First-principles data

| crystal | symmetry | system | functional | remark | result |
|---|---|---|---|---|---|
| the gas-phase ligand exchange GeH3CH3 + Al(CH3)3 → GeH2(CH3)2 + AlH(CH3)2 | - | - | r2SCAN-D4//ωB97X-D3(BJ) | not checked against measurements | activation enthalpy ΔH‡ at 298 K for the singlet pathway from isolated reactants 89.9 kJ mol⁻¹ |
| interstitial C near the interface of nitrided SiO2 on 4H-SiC(11-20) | - | 0.1 Å into the amorphous SiO2 from interface 2, bonded to 1 H + 1 N + 1 Si at charge +2, bonded to 1 O + 2 Si at charge -2 | HSE06 | one site in one model; the defect moves or rebonds away from this site | net spin moment of the cell at charge +2 0.00 μ_B; closest-neighbor bond length of the C atom, to H, charge state +2 1.106 Å; atomic charge of C in the intrinsic atomic orbital basis, charge state +2 -0.17 e |
| SiHCl₃ adsorbate on the Si-terminated (111) surface of CoSi₂ precovered with 3.4 C₂H₅C₅H₄ per nm² | - | periodic surface cell of 1.49 square nanometres | r2SCAN+rVV10//rev-vdW-DF2 | the same calculation in rev-vdW-DF2 missed its lab check on clean surfaces; the layer has a lower arrangement that the search missed; the clean surface's cell may differ in width | adsorption energy relative to that on the clean surface (positive = destabilized) -0.03 eV |
| α-GaN | - | B-Mn pair (BGa–MnGa), charge +1, spin 3/2, about C1 symmetry, nucleus: Ga with 4 N at 1.93 to 2.01 Å, 3.24 Å from the atom with the most spin | DD-PBE0 on HSE06 geometries | the isotropic part lacks core polarization | ⁶⁹Ga isotropic hyperfine coupling 21.4 MHz; dipolar hyperfine coupling T(⁶⁹Ga) (A∥ = A_iso + 2T) 1.65 MHz |
| wurtzite ZnO | P6₃mc | vanadium on the Zn site, charge +1, spin 1, about C3v symmetry, nucleus: O with 4 Zn at 1.97 to 2.01 Å, 3.15 Å from the atom with the most spin | PBEsol on HSE06 geometries | - | a_iso(¹⁷O) -1.92 MHz; axial component of the ¹⁷O hyperfine tensor, (A∥ − A_iso)/2 -0.26 MHz; C_Q(¹⁷O) 0.17 MHz; ∫(ρ↑ − ρ↓) dV over the atom's Voronoi cell 0.002 electrons |
| Si₂N₂O | Cmc2₁ | B-F pair (BSi–FO), charge -1, spin 1/2, about C1 symmetry, nucleus: N with 3 Si at 1.69 to 1.79 Å, 1.79 Å from the atom with the most spin | PBEsol on HSE06 geometries | this charge is never the stable one | isotropic part of the nitrogen-14 hyperfine tensor 10.9 MHz; ¹⁴N anisotropic hyperfine constant b (A∥ = a + 2b) 1.22 MHz; e²Qq/h (¹⁴N) -2.04 MHz; ∫(ρ↑ − ρ↓) dV over the atom's Voronoi cell 0.028 electrons |
| ordered Hf₀.₅Zr₀.₅O₂ | Pc | Ta-H pair (Ta(Hf)–Hᵢ), N↑ − N↓ equivalent to 1 μB at q = -1 and 0 μB at q = -2, higher-lying local minimum at q = -2 | r2SCAN | such barriers missed their lab check, and real ones can be far lower | electron capture barrier E_b (classical, CCD, initial charge state q = -1) 0.19 eV |
| an O vacancy with added F near the interface of monoclinic HfO2(001) on amorphous SiO2 | - | 6.2 Å into the amorphous SiO2 from interface 1 | TASK | one site in one model; shallow levels aren't counted | stable charge state (E_F at VBM of monoclinic HfO₂) 1 e; defect charge state favoured when the Fermi level sits at the conduction-band minimum of m-HfO₂ -1 e |
| Ca-substituted ZnO in the layered hexagonal phase, kept flat, with Ca at 8.33% cation-site occupancy | - | ε_xx = ε_yy = -1% referred to the wurtzite phase's (0001) plane, one SQS realization, Zn₄₄Ca₄O₄₈ | LDA | not checked against measurements | unit-cell parameter a 3.198 Å; unit-cell parameter c 4.859 Å |
| TaO(OH)₂-OTaO(OH)₂ cluster model of Ta₂O₅ at the second transition state of Ta–O cleavage by F⁻(aq) | - | 1 further explicit water, etchant at 1 mol/L, a path on which the metal first binds the new group; at this point: Ta-O breaks | B3LYP-D4/C-PCM | - | Ta–O distance to the leaving group 3.213 Å; modulus of the imaginary frequency ω_i 64 cm-1 |
| GaAs (gallium arsenide) | F4̄3m | cleavage along a (110) plane decorated with H interstitials, hydrogen sheet of 4.4 atoms per nm², i.e. 1 per primitive 1×1 cell, uncharged cell, split between atomic planes separated by 2.00 Å, each half ending in gallium and arsenic | r2SCAN | the guests' form in the crystal is probably only metastable | energy per unit area to pull the two halves far apart without relaxation 1.059 J/m² |
| NiO(100) at zero adsorbate coverage | - | etch step COF2(g) → COF (on 1 Ni and 1 O) + F (on 2 Ni), with the surface's Ni-O parted (COF2 breaking its C-F bond), in-plane supercell area: 1.38 nm2 | HSE06-D3(BJ)//r2SCAN+rVV10 | not checked against measurements; no Hubbard U; the adsorbed state is a chemically bound adduct; the path starts from an adduct | energy of adsorption before the reaction step (negative if bound) -0.96 eV |